Relaxed structures from a DFT study of an extra O atom in amorphous Ru80P20

They can include metastable forms, forms that only their symmetry keeps from distorting, and reference structures, such as a clean host or a free molecule. Many lattices were held, and may come from another functional. Learned potentials proposed many of the starting structures, and made any amorphous part.

A cell of the glass with one added O atom (1 O, 20 P and 80 Ru atoms), relaxed in r2SCAN:
101
Lattice="11.131 -0.2827 -0.0739 -0.2838 11.0892 -0.14 -0.073 -0.1386 11.0361" pbc="T T T"
Ru 5.309 10.509 -0.057
Ru 1.733 0.206 0.044
Ru 5.16 2.248 -0.044
Ru 10.275 0.573 0.153
Ru 10.812 5.706 0.187
Ru 2.263 4.912 0.26
Ru 10.842 8.743 0.348
Ru 7.013 6.561 0.42
Ru 2.27 7.827 0.392
P 3.229 9.946 0.56
Ru 4.957 7.962 0.767
Ru 7.704 0.742 0.892
Ru 9.362 2.816 1.123
Ru 5.218 4.814 1.097
Ru 7.206 9.121 1.231
Ru 0.86 2.879 1.615
Ru 3.732 1.02 1.725
P 3.516 6.251 1.703
Ru 7.678 4.63 1.862
Ru 9.027 6.905 1.876
P 0.647 0.556 2.129
P 1.042 5.181 2.174
Ru 1.679 9.734 2.192
Ru 5.993 2.52 2.284
Ru 9.33 10.626 2.309
Ru 0.474 7.484 2.445
Ru 3.476 3.663 2.703
Ru 5.898 -0.088 2.754
Ru 6.41 7.148 2.854
Ru 10.12 4.453 2.952
Ru 3.711 8.194 3.001
P 7.961 0.981 3.139
P 9.917 8.577 3.185
Ru 10.361 1.877 3.615
Ru 2.05 1.602 3.69
Ru 5.908 4.681 3.716
Ru 2.361 6.134 3.834
Ru 7.505 9.46 3.775
O 4.636 9.706 3.912
Ru 7.986 3.089 4.005
Ru 4.526 1.696 4.13
Ru 0.224 10.626 4.237
Ru 1.179 3.811 4.252
Ru 8.423 5.807 4.255
Ru 2.924 10.64 4.47
Ru 1.487 8.448 4.673
P 3.803 4.464 4.817
Ru -0.149 6.481 4.815
Ru 4.732 6.722 4.946
Ru 6.93 0.611 5.141
P 7.181 7.653 5.103
Ru 9.484 -0.064 5.372
Ru 9.637 8.391 5.416
Ru 10.167 3.917 5.586
Ru 5.567 9.363 5.668
Ru 0.41 1.815 5.935
Ru 5.683 3.104 5.923
Ru 2.976 2.86 6.191
P 7.862 3.794 6.204
P 2.824 7.338 6.182
Ru 6.66 5.754 6.332
Ru 1.641 5.307 6.384
P 2.304 0.548 6.493
Ru 4.671 0.696 6.606
Ru 9.338 6.21 6.774
Ru 0.119 10.31 6.842
P 7.62 10.533 6.831
Ru 0.522 7.698 7.012
Ru 2.855 9.557 7.029
Ru 4.173 5.038 7.206
Ru 7.6 8.261 7.322
Ru 4.884 7.566 7.437
Ru 7.092 1.688 7.529
Ru 9.713 0.967 7.712
P 0.117 3.272 7.712
Ru 9.06 3.588 8.104
Ru 5.639 10.219 8.181
Ru 4.744 2.698 8.308
Ru -0.045 5.616 8.512
Ru 2.443 6.68 8.54
Ru 1.313 1.313 8.62
Ru 2.135 3.979 8.595
P 6.518 5.929 8.569
Ru 10.013 8.418 8.64
P 10.517 10.633 9.045
Ru 1.397 9.406 9.103
Ru 3.73 0.325 9.224
Ru 8.087 10.275 9.341
Ru 8.611 6.311 9.424
Ru 3.863 8.777 9.417
P 6.339 0.996 9.574
Ru 6.433 8.153 9.65
Ru 8.454 1.826 9.844
Ru 4.627 6.165 9.824
P 0.52 7.371 9.832
Ru 6.789 4.142 10.008
P 4.114 3.972 10.063
Ru -0.051 3.233 10.207
P 9.036 4.215 10.461
P 8.621 8.348 10.63
Ru 2.504 2.3 10.66
